Computed values

Crystal & Space group & Method & Remark & Mean electron mass [electron masses] \\
\hline
Al$_{2}$SSe$_{3}$Zn & Cm & MN15-L & - & 0.44 \\
CaMgS$_{2}$ & Cmcm & TM & - & 0.57 \\
H$_{5}$IrSr$_{2}$ & I4mm & GGA-PBEsol & - & 0.59 \\
BiFe$_{2}$NbO$_{6}$ & R3 & r²SCAN+rVV10 & doubtful & 3.09 \\
Br$_{5}$K$_{2}$P & C2 & r²SCAN & doubtful & 0.85 \\
Ag$_{2}$CaGeS$_{4}$ & I222 & r²SCAN & - & 0.27 \\
Se$_{5}$SnZn$_{4}$ & I$\bar{4}$ & GGA-PBEsol & - & 0.54 \\
AlMg$_{2}$NaTe$_{4}$ & I$\bar{4}$2m & r²SCAN & - & 0.21 \\
BrCaPSr & R3m & mBEEF & - & 0.53 \\
ClO$_{3}$ScSr$_{2}$ & P4/nmm & r²SCAN & - & 0.52 \\
Na2ZnSiS4 & I-4 & DFT-LDA & - & 0.27 \\
Li$_{4}$N$_{6}$Sn$_{2}$Sr$_{3}$ & C2/m & r²SCAN & - & 0.26 \\
ordered AlP$_{0.25}$As$_{0.75}$ & Amm2 & PBEsol+D3 & - & 0.30 \\
gallium(III) arsenate & I$\bar{4}$ & r²SCAN & - & 0.50 \\
CuLaS$_{3}$Sn & P2$_{1}$/m & r²SCAN & doubtful: it relaxed to a cell whose proportions differ from the given one's by over 8% & 0.96 \\
O$_{6}$PbSnSr$_{2}$ & Cm & GGA-PBEsol & - & 0.34 \\
PRuTa & F$\bar{4}$3m & TASK & - & 0.30 \\
copper cadmium germanium sulfide & I$\bar{4}$2m & GGA-PBEsol & - & 0.08 \\
half-Heusler IrSbTi & - & r²SCAN & doubtful: two programs disagree under PBEsol & 0.66 \\
Li2CdGeS2Se2 & C2 & HSE & - & 0.23 \\
AlGa$_{2}$In$_{2}$P$_{5}$ & I$\bar{4}$m2 & GGA-PBEsol & - & 0.14 \\
AsBiOSr$_{4}$ & I4mm & GGA-PBEsol & - & 0.22 \\
ordered Li$_{3}$As$_{0.5}$Sb$_{0.5}$ & P$\bar{6}$m2 & LDA+SOC & doubtful: the gap is so narrow that the bands may be inverted & 0.28 \\
AlCu$_{2}$GaTe$_{4}$ & I$\bar{4}$ & r²SCAN & - & 0.23 \\